Formula  System  Functional  Remark  Result
the gas-phase reaction Si(CH3)3(N(CH3)2) + SiH3OH → Si(CH3)3(OSiH3) + HN(CH3)2  second reactant: a molecular model of a lone silanol, in its smallest model; surface modeled: silica  PW6B95-D3(BJ)//ωB97X-D3(BJ)  not checked against measurements  enthalpic barrier at 298 K from infinitely separated reactants along the singlet reaction path 42.9 kJ/mol
gas-phase reaction Ga(NEt2) → GaH + EtN=CHMe  -  PBE0-D3(BJ)  not checked against measurements; the saddle lies below the separated products  one-step enthalpic barrier at 298 K 130.4 kJ/mol; molar entropy of activation for one step at 298 K and 1 bar 13 J/(mol K)